DFT results

At the PET-OMat-S (machine-learned potential) level, Ni5Ge in Cmmm shows a lowest optical phonon at the zone centre (negative if imaginary) of 160.8 cm⁻¹.
At the EAM (force field) level, intermetallic Ag2Co5Cu in Cmmm, orthorhombic shows a lowest optical phonon at the zone centre (negative if imaginary) of 69.38 cm⁻¹.